Simulation summary

MnFePtNi$_{3}$ (Pmmm), 1:1 superlattice
functional: OFR2
density of states N(E) averaged over approximately E$_{F}$ ± 0.4 eV: 1.024 states/eV per atom
spin polarisation in the vicinity of the Fermi level: -35.11 %
highest spin moment of any atom: 3.457 Bohr magnetons

ordered Sn$_{0.5}$Si$_{0.5}$O$_{2}$ (Cmmm)
functional: WC
mean atomic volume: 9.9 Å3/atom